DFT results

formula; space group; case; functional; result
B3ON2F; P2_1, #4; -; r2SCAN+rVV10; E_form -1.98 eV per atom
lithium niobite (LiNbO2); -; temperature: 300, mass of: Li, mass: 1.0; Boltzmann equation in r2SCAN, with Li's mass set to 1; "share of κ_lat due to interband phonon tunnelling at room temperature (r2SCAN, Boltzmann equation, mass substitution on one element) 0.19 %; four-phonon scattering fraction for heat-carrying modes at room temperature from the Boltzmann transport equation with r2SCAN and an altered atomic mass for one element 4.4 %; Λ_50 at room temperature (phonon BTE, r2SCAN, mass of one element changed) 58.1 nm; κ_L along a at room temperature (BTE, r2SCAN, one element's mass modified) 82.27 W/(m·K); κ_L along b at room temperature (r2SCAN, phonon BTE, modified mass for one element) 82.27 W/(m·K); r²SCAN Boltzmann transport lattice thermal conductivity κ_lat along c at room temperature with an artificial mass for one element 16.44 W/(m·K)"
Sc3Ge2Se3; I4/mmm, #139; -; PBEsol; net magnetization 0.00 Bohr magnetons per atom
KCaH3; Pnma; wavelength: 193, thickness: 2000, diameter: 80, bias: 5, gap: HSE06, bands: semilocal; AMSET (on r2SCAN's bands); "electron mobility (μ_e) in the PD 31.2 cm² V⁻¹ s⁻¹; μ_p in the photodiode 0.6 cm² V⁻¹ s⁻¹"